Calculated properties

When PbTi2O6 (C2/m) (at 300 K) is calculated with DFT-r2SCAN, the median free path (heat carriers) is 22 nm, the median speed (heat carriers) is 2.9 km/s and the median lifetime (heat carriers) is 8.3 ps.